Simulation summary

When tetragonal lead zirconium hafnium oxide Pb2ZrHfO6 (space group P4/mmm) is calculated with PBE (remark: doubtful: it includes the strain energy of another functional's geometry), the formation energy is -2.52 eV/atom.
When TiNiSb (space group F-43m) is calculated with PBE, the bulk modulus B0 is 125 GPa.
When orthorhombic iron nickel boride FeNiB (space group Ima2) (ε = +2.4% along [010], all other strain components zero) is calculated with PBEsol, the density of states N(E) averaged over approximately EF ± 0.2 eV is 0.806 states/eV per atom, the degree of spin polarisation around EF is -36.36 %, the maximum local spin moment is 1.929 μB and the uniaxial tensile stress (negative in compression) is 9.110 GPa.
We ran PET-OMat-S (machine-learned potential) on Pd3Co3Sn2 (space group R-3m) and found that its lowest optical phonon frequency at Γ (imaginary shown as negative) is 57.87 1/cm.